Computed values

1. Ca₃Ga₃Sn₂O₁₂ (Ia-3d, #230): DFT-r2SCAN calculated band gap with spin-orbit coupling 0.00 eV